Computed values

## monoclinic C<sub>14</sub>H<sub>19</sub>NO<sub>3</sub> (space group P2<sub>1</sub>)
r2SCAN+rVV10 results
mean Bader atomic volume of carbon: 9.2 Å3
mean Bader atomic volume of hydrogen: 6.2 Å3
mean Bader atomic volume of oxygen: 16.8 Å3
mean Bader atomic volume of nitrogen: 10.8 Å3

## cubic La<sub>12</sub>Fe<sub>6</sub>Ge (space group Im-3)
r²SCAN results
mean Bader atomic volume of lanthanum: 29.1 Å3
mean Bader atomic volume of iron: 24.1 Å3
mean Bader atomic volume of germanium: 41.4 Å3

## orthorhombic C<sub>6</sub>H<sub>8</sub>BrN (space group Pnma)
r2SCAN+rVV10 results
mean Bader atomic volume of carbon: 10.2 Å3
mean Bader atomic volume of hydrogen: 5.8 Å3
mean Bader atomic volume of nitrogen: 12.9 Å3
mean Bader atomic volume of bromine: 43.5 Å3

## C6H15Cl3N3P3 (space group P-1)
r2SCAN+rVV10 results
mean Bader atomic volume of carbon: 9.0 Å3
mean Bader atomic volume of hydrogen: 6.9 Å3
mean Bader atomic volume of phosphorus: 14.4 Å3
mean Bader atomic volume of nitrogen: 13.1 Å3
mean Bader atomic volume of chlorine: 30.5 Å3

## tetragonal Mg<sub>4</sub>IrPd<sub>3</sub> (space group P4/mmm)
r²SCAN results
mean Bader atomic volume of magnesium: 5.3 Å3
mean Bader atomic volume of iridium: 28.8 Å3
mean Bader atomic volume of palladium: 24.3 Å3

## C2H9BKN (space group P21/c)
r2SCAN+rVV10 results
mean Bader atomic volume of potassium: 20.3 Å3
mean Bader atomic volume of boron: 2.8 Å3
mean Bader atomic volume of carbon: 8.6 Å3
mean Bader atomic volume of nitrogen: 12.5 Å3
mean Bader atomic volume of hydrogen: 8.7 Å3

## Ca2CeVO6 (space group P21/c)
r2SCAN+U results
mean Bader atomic volume of calcium: 11.8 Å3
mean Bader atomic volume of cerium: 15.2 Å3
mean Bader atomic volume of vanadium: 6.9 Å3
mean Bader atomic volume of oxygen: 13.6 Å3

## MgPt2Ge (space group Cmcm)
r²SCAN results
mean Bader atomic volume of magnesium: 5.5 Å3
mean Bader atomic volume of platinum: 22.6 Å3
mean Bader atomic volume of germanium: 13.8 Å3

## tetragonal La<sub>2</sub>Zn (space group I4/mmm)
r²SCAN results
mean Bader atomic volume of lanthanum: 31.0 Å3
mean Bader atomic volume of zinc: 29.0 Å3

## triclinic In<sub>4</sub>Sn<sub>4</sub>Bi<sub>3</sub> (space group P-1)
r2SCAN+rVV10 results
mean Bader atomic volume of indium: 25.9 Å3
mean Bader atomic volume of tin: 28.2 Å3
mean Bader atomic volume of bismuth: 31.8 Å3

## orthorhombic Co<sub>2</sub>RhAl<sub>8</sub> (space group Immm)
r²SCAN results
mean Bader atomic volume of cobalt: 27.0 Å3
mean Bader atomic volume of rhodium: 29.6 Å3
mean Bader atomic volume of aluminum: 8.5 Å3

## orthorhombic MgAg<sub>2</sub>Ga<sub>3</sub> (space group Pmc2<sub>1</sub>)
r²SCAN results
mean Bader atomic volume of magnesium: 6.4 Å3
mean Bader atomic volume of silver: 20.1 Å3
mean Bader atomic volume of gallium: 19.9 Å3

## Fe14CoNi (space group Cmmm)
r²SCAN results
mean Bader atomic volume of iron: 11.5 Å3
mean Bader atomic volume of cobalt: 12.0 Å3
mean Bader atomic volume of nickel: 12.4 Å3

## monoclinic ordered Ba<sub>0.5</sub>Ca<sub>0.5</sub>Te (space group C2/m)
r2SCAN+rVV10 results
mean Bader atomic volume of barium: 28.4 Å3
mean Bader atomic volume of calcium: 15.8 Å3
mean Bader atomic volume of tellurium: 52.8 Å3

## tetragonal Sr<sub>2</sub>Cu<sub>4</sub>SnGe<sub>3</sub> (space group P-4m2)
r²SCAN results
mean Bader atomic volume of strontium: 18.2 Å3
mean Bader atomic volume of copper: 16.5 Å3
mean Bader atomic volume of tin: 23.8 Å3
mean Bader atomic volume of germanium: 22.1 Å3

## Sc6GeAs5 (space group C2/m)
r²SCAN results
mean Bader atomic volume of scandium: 11.2 Å3
mean Bader atomic volume of germanium: 30.2 Å3
mean Bader atomic volume of arsenic: 29.9 Å3

## monoclinic ordered KBr<sub>0.2</sub>Cl<sub>0.8</sub> (space group C2/m)
r2SCAN+rVV10 results
mean Bader atomic volume of potassium: 21.4 Å3
mean Bader atomic volume of bromine: 45.7 Å3
mean Bader atomic volume of chlorine: 39.7 Å3

## orthorhombic Rb<sub>2</sub>PbInCl<sub>5</sub> (space group Cmc2<sub>1</sub>)
r2SCAN+rVV10 results
mean Bader atomic volume of rubidium: 28.7 Å3
mean Bader atomic volume of lead: 24.0 Å3
mean Bader atomic volume of indium: 32.8 Å3
mean Bader atomic volume of chlorine: 34.2 Å3

## cubic Mo<sub>3</sub>Mn (space group Pm-3n)
r²SCAN results
mean Bader atomic volume of molybdenum: 15.9 Å3
mean Bader atomic volume of manganese: 12.2 Å3

## tetragonal BaNiIn<sub>3</sub> (space group I4mm)
r²SCAN results
mean Bader atomic volume of barium: 27.4 Å3
mean Bader atomic volume of nickel: 19.6 Å3
mean Bader atomic volume of indium: 27.4 Å3

## monoclinic NaSr<sub>4</sub>Sb<sub>3</sub>O<sub>12</sub> (space group P2<sub>1</sub>/c)
r²SCAN results
mean Bader atomic volume of sodium: 6.9 Å3
mean Bader atomic volume of strontium: 16.3 Å3
mean Bader atomic volume of antimony: 9.1 Å3
mean Bader atomic volume of oxygen: 14.0 Å3

## monoclinic C<sub>12</sub>H<sub>6</sub>N<sub>2</sub>S<sub>4</sub> (space group P2<sub>1</sub>/c)
r2SCAN+rVV10 results
mean Bader atomic volume of carbon: 10.5 Å3
mean Bader atomic volume of hydrogen: 6.2 Å3
mean Bader atomic volume of nitrogen: 16.6 Å3
mean Bader atomic volume of sulfur: 25.1 Å3

## Sc2TaNbGe2 (space group P-4m2)
r²SCAN results
mean Bader atomic volume of scandium: 12.2 Å3
mean Bader atomic volume of tantalum: 18.2 Å3
mean Bader atomic volume of niobium: 17.0 Å3
mean Bader atomic volume of germanium: 27.1 Å3

## AgTiS2 (space group P63/mmc)
r²SCAN results
mean Bader atomic volume of silver: 23.3 Å3
mean Bader atomic volume of titanium: 9.0 Å3
mean Bader atomic volume of sulfur: 22.3 Å3

## CaMgCu2 (space group Pnma)
r²SCAN results
mean Bader atomic volume of calcium: 14.5 Å3
mean Bader atomic volume of magnesium: 10.3 Å3
mean Bader atomic volume of copper: 26.1 Å3

## tetragonal La<sub>2</sub>Pd<sub>5</sub>Cu<sub>2</sub>Ag (space group P4/mbm)
r²SCAN results
mean Bader atomic volume of lanthanum: 19.8 Å3
mean Bader atomic volume of palladium: 19.1 Å3
mean Bader atomic volume of copper: 12.5 Å3
mean Bader atomic volume of silver: 18.9 Å3

## monoclinic Sc<sub>6</sub>PtP<sub>2</sub>S<sub>3</sub> (space group C2/m)
r²SCAN results
mean Bader atomic volume of scandium: 10.6 Å3
mean Bader atomic volume of platinum: 29.6 Å3
mean Bader atomic volume of phosphorus: 26.7 Å3
mean Bader atomic volume of sulfur: 25.4 Å3

## orthorhombic Tl<sub>3</sub>NpI<sub>8</sub> (space group C222)
r2SCAN+U results
mean Bader atomic volume of thallium: 31.7 Å3
mean Bader atomic volume of neptunium: 21.5 Å3
mean Bader atomic volume of iodine: 53.5 Å3

## rhombohedral Li<sub>3</sub>CmS<sub>3</sub> (space group R-3)
r²SCAN results
mean Bader atomic volume of lithium: 3.7 Å3
Bader basin volume averaged over Cm sites: 19.5 Å3
mean Bader atomic volume of sulfur: 36.3 Å3

## orthorhombic Ca<sub>3</sub>Ga<sub>2</sub>Si<sub>3</sub> (space group Cmcm)
r²SCAN results
mean Bader atomic volume of calcium: 14.6 Å3
mean Bader atomic volume of gallium: 24.0 Å3
mean Bader atomic volume of silicon: 28.2 Å3

## monoclinic HfTi<sub>4</sub>Bi (space group C2/m)
r²SCAN results
mean Bader atomic volume of hafnium: 21.2 Å3
mean Bader atomic volume of titanium: 16.2 Å3
mean Bader atomic volume of bismuth: 29.8 Å3

## Cs3Sr2PaSe6 (space group C2/m)
r2SCAN+rVV10 results
mean Bader atomic volume of cesium: 38.9 Å3
mean Bader atomic volume of strontium: 19.9 Å3
mean Bader atomic volume of protactinium: 20.2 Å3
mean Bader atomic volume of selenium: 40.5 Å3